DFT results

Compound & Method & Formation energy [eV per atom] \\
\hline
beta-PbTeO3 & r²SCAN+rVV10 & -1.27 \\